DFT results

When N substituting for O (4-fold site) in RbFeS2O8 in P-3 (1 in 24) is calculated with r2SCAN+rVV10 (remark: not the ground state), the substitution energy is 5.45 eV.
We ran rVV10 on an As-for-Se substitution (site 1 of 3) in ordered WS0.5Se1.5 in No. 25 (on 1 of 12 sublattice sites) and found that its substitution energy is 1.48 eV.
When a P-for-N substitution in C3NTi4 in No. 221 (on 1 of 4 sublattice sites) is calculated with DFT-PBEsol (remark: doubtful), the substitution energy is 3.50 eV.
We ran r2SCAN+SOC on a Ga-for-Cd substitution in Ag2CdGeS4 in No. 33 (on 1 of 4 sublattice sites) and found that its substitution energy is 1.00 eV.
When Cl substituting for S (site 6 of 7) in W2V2S7Se in P3m1 (1 in 21) is calculated with HSE06+D3(BJ) (remark: doubtful: it includes the strain energy of another functional's geometry), the substitution energy is -0.11 eV.
We ran SevenNet-l3i5 (machine-learned potential) on a P-for-S substitution in a sheet of STa2 (on 1 of 8 sublattice sites) and found that its substitution energy is 0.47 eV.
When a Hf-for-Ca substitution in Bi2CaPd4 in No. 136 (on 1 of 4 sublattice sites) is calculated with DFT-HSE06 (remark: doubtful: it includes the strain energy of another functional's geometry), the substitution energy is 1.16 eV.
We ran DFT-PBEsol on a N-for-O substitution in GeHfO4 in No. 15 (on 1 of 16 sublattice sites) (remark: doubtful: it relaxed to a cell whose proportions differ from the given one's by over 8%) and found that its substitution energy is 4.82 eV.
When a Sb-for-Sn substitution in a sheet of InSnTe (on 1 of 8 sublattice sites) is calculated with DFT-r2SCAN, the substitution energy is 0.54 eV.
We ran DFT-HSE06 on an O-for-S substitution (2-fold site) in S4Tl4Zr in No. 12 (on 1 of 12 sublattice sites) (remark: doubtful: it includes the strain energy of another functional's geometry) and found that its substitution energy is -1.75 eV.
When Te substituting for Se in Cd4AsSe2I in I-42m (1 in 8) is calculated with r2SCAN+D3(BJ)-ATM, the substitution energy is 0.40 eV.
When a Hf-for-W substitution (site 1 of 2) in ordered W1.5Mo1.5Al in No. 25 (on 1 of 12 sublattice sites) is calculated with DFT-PBEsol, the substitution energy is -0.10 eV.
When a Zr-for-Sr substitution (13-fold site) in ordered Ba0.5Sr1.5Zn in No. 99 (on 1 of 12 sublattice sites) is calculated with DFT-PBEsol, the substitution energy is 1.21 eV.
We ran PET-OMat-S (machine-learned potential) on a Sn-for-Nb substitution in Nb3S4 in No. 176 (on 1 of 12 sublattice sites) and found that its substitution energy is 3.45 eV.
We ran PET-OMat-S (machine-learned potential) on an In-for-Sn substitution (site 3 of 4) in ordered Sn0.5Ge0.5Te in No. 8 (on 1 of 12 sublattice sites) and found that its substitution energy is -0.06 eV.
We ran PET-OMat-S (machine-learned potential) on Ta substituting for Hf (15-fold site) in Hf2Ni12P7 in P-6 (1 in 4) and found that its substitution energy is 1.59 eV.